a single Ag adatom at an A step (with a square microfacet) of Ir(111) by transition-state theory on RPBE with r2SCAN+rVV10's prefactor (remark: the same calculation in r2SCAN+rVV10 missed its lab check on barriers; only a scale, as the barrier is under 3 kT) → hop-over (roll-over) step-descent rate per path at 25 °C 6.7e+10 s⁻¹, hop-over (roll-over) step-descent rate per path at 100 °C 1.2e+11 s⁻¹, hop-over (roll-over) step-descent rate per path at 250 °C 2.4e+11 s⁻¹, hop-over (roll-over) step-descent rate per path at 400 °C 3.5e+11 s⁻¹
isolated Rh adatom at the B-type step (triangular microfacet) on Pd(111) by transition-state theory on RPBE with PBEsol's prefactor (remark: the same calculation in r2SCAN+rVV10 missed its lab check on barriers; the adatom is metastable, as it's lower once it enters or rearranges the surface; the slab's magnetism may be an artefact) → hop-over (roll-over) step-descent rate per path at 25 °C 99 s⁻¹, hop-over (roll-over) step-descent rate per path at 100 °C 12000 s⁻¹, hop-over (roll-over) step-descent rate per path at 250 °C 2.7e+06 s⁻¹, hop-over (roll-over) step-descent rate per path at 400 °C 5.6e+07 s⁻¹
Pd monomer at an A step (square microfacet) on Ti(0001) by transition-state theory on PBEsol (remark: the same calculation in r2SCAN+rVV10 missed its lab check on barriers) → hop-over (roll-over) step-descent rate per path at 25 °C 2.2e-09 s⁻¹, hop-over (roll-over) step-descent rate per path at 100 °C 3.6e-05 s⁻¹, hop-over (roll-over) step-descent rate per path at 250 °C 2.2 s⁻¹, hop-over (roll-over) step-descent rate per path at 400 °C 1000 s⁻¹
isolated Mn adatom at the B-type step (triangular microfacet) on Rh(111) by transition-state theory on r2SCAN+rVV10 with PBEsol's prefactor (remark: this method missed its lab check on barriers; the slab's magnetism may be an artefact) → hop-over (roll-over) step-descent rate per path at 25 °C 56 s⁻¹, hop-over (roll-over) step-descent rate per path at 100 °C 7600 s⁻¹, hop-over (roll-over) step-descent rate per path at 250 °C 2e+06 s⁻¹, hop-over (roll-over) step-descent rate per path at 400 °C 4.6e+07 s⁻¹